Computed values

Within HSE06, Au$_{2}$SnF$_{8}$ (No. 2) is found to have a calculated band gap energy E$_{g}$ of the free-standing monolayer of 3.34 eV. Sb$_{2}$Se$_{3}$ (No. 166) was studied in HSE06, where its calculated band gap energy E$_{g}$ of the free-standing monolayer equals 1.00 eV. Within HSE06, CdGe2Br6 (C2/m) is found to have a calculated band gap energy E$_{g}$ of the free-standing monolayer of 3.45 eV. AgCrBr$_{4}$ (No. 10) was studied in r2SCAN+U+rVV10, where its calculated band gap energy E$_{g}$ of the free-standing monolayer equals 0.57 eV and its calculated monolayer direct band gap equals 0.88 eV. Within r2SCAN+rVV10, YCl (No. 166) is found to have a calculated band gap energy E$_{g}$ of the free-standing monolayer of 0.00 eV. Within HSE06, TeSe$_{2}$ (No. 12) is found to have a calculated band gap energy E$_{g}$ of the free-standing monolayer of 2.05 eV. Within HSE06, WO$_{2}$F$_{2}$ (No. 9) is found to have a calculated band gap energy E$_{g}$ of the free-standing monolayer of 3.80 eV. Within HSE06, Ba3Hf2S7 (Cmmm) is found to have a calculated band gap energy E$_{g}$ of the free-standing monolayer of 1.51 eV. MgGeF$_{4}$ (No. 5) was studied in HSE06, where its calculated band gap energy E$_{g}$ of the free-standing monolayer equals 6.64 eV. Within r2SCAN+rVV10, CoRuS$_{2}$ (No. 115) is found to have a calculated band gap energy E$_{g}$ of the free-standing monolayer of 0.00 eV. ordered CdBr$_{0.5}$Cl$_{1.5}$ (No. 6) was studied in HSE06, where its calculated band gap energy E$_{g}$ of the free-standing monolayer equals 4.83 eV. SbP$_{5}$O$_{15}$ (No. 11) was studied in HSE06, where its calculated band gap energy E$_{g}$ of the free-standing monolayer equals 1.92 eV. Within r2SCAN+rVV10, CrSb2S6 (C2/m) is found to have a calculated band gap energy E$_{g}$ of the free-standing monolayer of 0.00 eV. Within HSE06, AlIrBr6 (C2) is found to have a calculated band gap energy E$_{g}$ of the free-standing monolayer of 3.58 eV. Within HSE06, tetragonal ErMo(CN)8·4H2O (P4/nmm) (remark: 4f levels left out) is found to have a calculated band gap energy E$_{g}$ of the free-standing monolayer of 2.36 eV. Within HSE06, Ge3As2P (C2/m) is found to have a calculated band gap energy E$_{g}$ of the free-standing monolayer of 2.22 eV. DyTmGeI2 (R3m) was studied in r2SCAN+rVV10 (remark: 4f levels left out), where its calculated band gap energy E$_{g}$ of the free-standing monolayer equals 0.37 eV and its calculated monolayer direct band gap equals 0.78 eV. Within HSE06, Sb$_{2}$OS$_{2}$ (No. 129) is found to have a calculated band gap energy E$_{g}$ of the free-standing monolayer of 0.62 eV. Within HSE06, C28H16Cu2F8N2O10 (P-1) is found to have a calculated band gap energy E$_{g}$ of the free-standing monolayer of 3.93 eV. Mn2TiSe6 (C2/m) was studied in HSE06, where its calculated band gap energy E$_{g}$ of the free-standing monolayer equals 0.22 eV. Within HSE06, AuNpO2(TeO3)2 (C2/m) is found to have a calculated band gap energy E$_{g}$ of the free-standing monolayer of 0.96 eV. Within r2SCAN+rVV10, CaBi2Te4 (R-3m) is found to have a calculated band gap energy E$_{g}$ of the free-standing monolayer of 1.62 eV, a calculated monolayer direct band gap of 1.75 eV and a calculated energy gap of an isolated layer including spin–orbit effects of 0.61 eV. Within HSE06, RhVSe4 (Cm) is found to have a calculated band gap energy E$_{g}$ of the free-standing monolayer of 0.81 eV. VTe2 (R3m) was studied in HSE06, where its calculated band gap energy E$_{g}$ of the free-standing monolayer equals 0.61 eV.